Simulation summary

r2SCAN on r2SCAN+rVV10 geometries run on bare (110)-oriented molybdenum surface, surface Mo atom (bonded to 10 Mo, and to N and C of the adsorbate; 0.1 Å above the adsorbate-free surface's top heavy atom) beside the adsorbed product of the step NMe2* → MeN=CH2* + H* (earlier: NMe2 is adsorbed alone), adsorbed at an areal density of 0.89/nm² (remark: the product may have lower forms) finished: Bader charge of Mo (ground state) = 0.31 e, Bader charge of Mo (with the core hole, counting its charge) = -0.14 e